Task: estimate the PET-OMat-S (machine-learned potential) result for tetragonal PV$_{3}$ (space group No. 82).
Answer: V/N 12.9 Å³/atom

Task: estimate the PET-OMat-S (machine-learned potential) result for W2Co3 (space group Fdd2).
Answer: V/N 12.6 Å³/atom

Task: estimate the HSE06 hybrid DFT result for orthorhombic AuGa$_{2}$La (space group No. 63).
Answer: V/N 21.0 Å³/atom

Task: estimate the PET-OMAD-S (machine-learned potential) result for triclinic AuI$_{7}$Pb$_{2}$ (space group No. 2).
Answer: V/N 38.0 Å³/atom

Task: estimate the r2SCAN meta-GGA result for Ta2V2C3 (space group P-1).
Answer: V/N 11.3 Å³/atom

Q: What does GGA-PBEsol give for trigonal Mo$_{3}$Nb$_{2}$W$_{4}$ (space group No. 164)?
A: The V/N is 15.9 Å³/atom.

Task: estimate the r2SCAN meta-GGA result for EuMoO4 (space group I41/a).
Answer: V/N 13.9 Å³/atom

Task: estimate the r2SCAN+rVV10 result for orthorhombic Cl$_{2}$SSnZn (space group No. 63).
Answer: V/N 22.3 Å³/atom

Q: What does PET-OMAD-S (machine-learned potential) give for rhombohedral AlBiS$_{2}$ (space group No. 166)?
A: The V/N is 21.5 Å³/atom.

Task: estimate the r2SCAN meta-GGA result for cubic Cu$_{2}$PbSn$_{3}$ (space group No. 224).
Answer: V/N 22.9 Å³/atom

Q: What does r2SCAN+D3(BJ)-ATM give for orthorhombic O$_{3}$PdRa$_{2}$ (space group No. 71)?
A: The V/N is 18.7 Å³/atom.

Task: estimate the GGA-PBEsol result for monoclinic O$_{8}$Sn$_{3}$Sr$_{2}$ (space group No. 12).
Answer: V/N 14.9 Å³/atom

Task: estimate the HSE06 hybrid DFT result for CsRbHg2 (space group P-1).
Answer: V/N 49.5 Å³/atom

Q: What does SevenNet-0 (machine-learned potential) give for cubic CsLiO$_{4}$Se (space group No. 216)?
A: The V/N is 20.6 Å³/atom.

Task: estimate the GGA-PBEsol result for monoclinic LiNbOS (space group No. 12).
Answer: V/N 12.9 Å³/atom

Task: estimate the SevenNet-l3i5 (machine-learned potential) result for monoclinic AsCa$_{2}$Fe$_{2}$P$_{3}$Rh$_{2}$ (space group No. 5).
Answer: V/N 15.5 Å³/atom